{"formula": "tetragonal calcium zirconium lead oxide (Ca₂ZrPbO₆)", "sg": "P4/mmm", "xc": "DFT-PBEsol", "remark": "doubtful: it includes the strain energy of another functional's geometry", "formation energy per atom [eV atom⁻¹]": -2.39}
{"formula": "hexagonal zinc indium lead oxide (ZnIn₂PbO₆)", "sg": "P-6m2", "xc": "DFT-PBE", "formation energy per atom [eV atom⁻¹]": -1.13}
{"formula": "Cu2AsBr", "sg": "P3m1", "xc": "rSCAN", "remark": "doubtful: it includes the strain energy of another functional's geometry", "formation energy per atom [eV atom⁻¹]": -0.09}
{"formula": "monoclinic zirconium tungsten germanide (ZrWGe₄)", "sg": "P2", "xc": "optB88-vdW", "remark": "doubtful: it includes the strain energy of another functional's geometry", "formation energy per atom [eV atom⁻¹]": -0.07}
{"formula": "Li2MnF6", "sg": "P-3m1", "xc": "DFT-PBE", "remark": "doubtful: it includes the strain energy of another functional's geometry", "formation energy per atom [eV atom⁻¹]": -2.61}
{"formula": "trigonal MoSeTe", "sg": "P-3m1", "xc": "PBE+D3(BJ)", "formation energy per atom [eV atom⁻¹]": -0.45}
{"formula": "filled skutterudite KFe₄Sb₁₂", "xc": "DFT-PBE", "formation energy per atom [eV atom⁻¹]": -0.09}
{"formula": "Na4AgAlSn2", "sg": "C2/m", "xc": "PET-OMAD-S (machine-learned potential)", "formation energy per atom [eV atom⁻¹]": -0.13}